DFT results

At the r2SCAN+U level, Cr1 Fe1 O6 Te1 [No. 113] shows a K$_{0}$ of 212 GPa.
According to r2SCAN+rVV10, Rh7 Te10 [No. 2] has a K$_{0}$ of 86 GPa.
According to r2SCAN meta-GGA, the (0001) Bi3 Li3 Mg5 Pb1 surface [No. 160] has a γ$_{surf}$ of 0.4 J/m2.
According to HSE06 hybrid DFT, OF2 [Aea2] has a theoretical E$_{g}$^dir of 5.64 eV.
According to HSE06 hybrid DFT, MgB4 [Pnma] has an E$_{f}$ of -0.2 eV/atom. In experiments on MgB4 (Pnma), the formation enthalpy is -105.1 kJ/mol (298 K).
According to r2SCAN meta-GGA, the (101) surface of HfCuSi [Pnma] has a vacuum work function of 4.6 eV.
At the r2SCAN meta-GGA level, Fe3 Ga2 Ge4 [No. 63] shows a maximum on-site magnetic moment of 1.91 Bohr magnetons, a J$_{s}$ of 0.00 T, a magnitude of the spin polarization at the Fermi level of 0.00 % and an energy gain of the FM state over the most stable alternative spin configuration of -41 meV per magnetic atom.
At the HSEsol level, Ge26 Mg1 Te27 [No. 225] shows an E$_{f}$ of -0.1 eV/atom.
According to HSE06 hybrid DFT, Ge2 Pd5 Tb2 [No. 123] (remark: 4f levels left out) has a theoretical bandgap energy of 0.0 eV.
At the r2SCAN0 level, Ca8Pt7SiF48 [R-3] shows an E$_{f}$ of -2.8 eV/atom.
At the r2SCAN+U, at the ground state's structure level, Y2O2(O2) [C2/m] shows an estimated E$_{C}$ − E_5d(Ce³⁺) of 0.38 eV.
At the r2SCAN+U (on a learned potential's structures, which DFT didn't relax again where its forces were small, with any size correction from that potential's own relaxations) level, Mn5 O8 [No. 12] (remark: here with no correction for the supercell's size) shows a diffusion barrier of interstitial copper along the most favourable path of 0.324 eV.
At the r2SCAN+rVV10 level, AlB2-type YB2 [P6/mmm] shows a K$_{0}$ of 170 GPa.
According to the study of doping limits (r2SCAN+rVV10, against HSE06's band edges), Er2CI2 [P-3m1] has an n-type Fermi-level limit below E$_{C}$ of -0.70 eV and a p-type pinning energy relative to the VBM of 0.68 eV.
According to r2SCAN+rVV10, S2 Sn1 [No. 140] has a modulus of rigidity of 24 GPa and a Young's modulus of 63 GPa.
According to r2SCAN meta-GGA, the (001) Ir2 La1 Ta2 surface [No. 139] has a vacuum work function of 2.6 eV.
At the RPBE level, La2Zn17 [R-3m] (remark: −0.70 eV on another face) shows a RPBE-calculated ΔE$_{ads}$(Cl) − ΔE$_{ads}$(OH) of -0.966 eV.
According to r2SCAN+rVV10, BiGeTe3 [P-31m] has a modulus of rigidity of 13 GPa and a Young's modulus of 33 GPa.
According to the study of doping limits (r2SCAN, against HSE06's band edges), Al1 Mg1 O4 Sc1 [No. 12] has a p-type pinning energy relative to the VBM of 2.05 eV and an n-type Fermi-level limit below E$_{C}$ of 1.19 eV.
At the r2SCAN+rVV10 level, Ga1 In1 S3 [No. 36] shows a minimum anti-site pair energy of 0.64 eV.
At the r2SCAN+rVV10 level, Cu2 Ga2 S3 Se1 [No. 5] shows a mean atomic volume of 19 Å3/atom.
At the r2SCAN meta-GGA level, Co2 Fe1 Sn2 [No. 51] shows an E$_{f}$ of 0.1 eV/atom.
According to r2SCAN+rVV10, Cl6 Na3 Sm1 [No. 146] has a mass density of 2.77 g/cc and an energy relative to competing phases of 31 meV atom⁻¹.
At the HSE06+D3 level, S1 Sb3 Te2 [No. 164] shows an E$_{f}$ of -0.1 eV/atom.